First-principles data

We ran DFT-PBEsol on the band of the O-H stretch of OH bonded to Mg and Si (one mode per cell) at the reacting site after the step Mg-O-H* + HfCl4 → Mg-O-HfCl3* + HCl (earlier: MgCp2 binds at O-H and loses Cp as CpH, then H2O replaces the grafted group's Cp with OH, releasing CpH) on (101)-oriented alpha-cristobalite SiO₂ with 4.9 Q3 Si-OH surface sites per nm² (1.6 nm² cell) (remark: not checked against measurements; the product may have lower forms) and found that its infrared intensity (per cell, field normal to the surface) is 1.6 km/mol.
When the point defect Au_Ti in rutile titanium dioxide (net spin 1 μB at charge 0 and 0 μB at charge -1, in a metastable form at charge 0 and -1) is calculated with DFT-r2SCAN (remark: one charge is never the lowest (negative U); depends on the cell's size; the host also self-traps holes; a lower state was found; such barriers missed their lab check, and real ones can be far lower), the Marcus capture barrier (hole capture at charge -1) is 0.00 eV.